The Co_Be defect in zincblende beryllium telluride (1 in every 16 substituted) was studied in r2SCAN, where its cell parameter a equals 5.679 Å, its ⟨dNN⟩ (dopant site, 4-fold coordination) equals 2.560 Å and its change in cell volume per atom equals 1.144 %.

The Al_Ge defect in tetragonal Y6ZnGeN8 [P-42m] (1 in every 4 substituted) was studied in r2SCAN, where its ΔE_sub equals -1.2 eV.